Calculated properties

Formula; Space group; Functional; Theoretical energy gap [eV]
Mg2MnHf3Ir6; Immm; HSE; 0.0